Computed values

W4Mo (I4/m); r²SCAN; heat of formation: 0.00 eV/atom
Mg2SbN3 (Cmcm); r2SCAN+rVV10; heat of formation: -0.54 eV/atom
NbV6Sb (Pmm2); GGA-PBE; heat of formation: -0.07 eV/atom
CsBO2 (R-3c); r2SCAN+rVV10; heat of formation: -2.47 eV/atom; vs expt.: formation enthalpy = -976.8 kJ/mol (298.15 K, solution calorimetry)
Eu2H3Cl (P-3m1); r²SCAN; heat of formation: -1.22 eV/atom
ordered ZrSe1.5S1.5 (Pm); HSE06+D3; heat of formation: -1.34 eV/atom
Mg(SCN)2 (C2/m); r²SCAN; heat of formation: -0.30 eV/atom
TlPdPS4 (I4/mcm); r2SCAN+rVV10; heat of formation: -0.43 eV/atom
LaLuF6 (P-6); r²SCAN; heat of formation: -4.39 eV/atom
ScTiAlB2 (Amm2); r²SCAN; heat of formation: -0.75 eV/atom
LuBi(BO3)2 (R-3); r²SCAN; heat of formation: -2.65 eV/atom
TiCuSiAs (P4/nmm); r²SCAN; heat of formation: -0.51 eV/atom
antifluorite Li2S (Fm-3m); HSE; heat of formation: -1.46 eV/atom; vs expt.: formation enthalpy = -441.4 kJ/mol (298.15 K)
CsCl-type LaHg (Pm-3m); r²SCAN; heat of formation: -0.58 eV/atom
Na2S2O8 (P-1); r²SCAN; heat of formation: -1.49 eV/atom
ScVO4 (P2/c); r2SCAN+rVV10; heat of formation: -3.15 eV/atom
Ta3Te3Se (P63/m), spin polarisation off; r2SCAN+rVV10; heat of formation: -0.47 eV/atom
TlInCl2 (Pmma); r2SCAN+rVV10; heat of formation: -1.09 eV/atom
LiBF4 (I41/a); r2SCAN+rVV10; heat of formation: -3.16 eV/atom; vs expt.: LiBF4 (P3121): formation enthalpy = -1838.4 kJ/mol (298 K)
La3Th (P4/mmm); r²SCAN; heat of formation: 0.02 eV/atom
PbThV2O8 (I-4); r²SCAN; heat of formation: -2.81 eV/atom
TaSeS (Cm); r²SCAN; heat of formation: -1.07 eV/atom
LiPd (Cmmm); r²SCAN; heat of formation: -0.39 eV/atom
LiBiI4 (P2/c); r2SCAN+rVV10; heat of formation: -0.81 eV/atom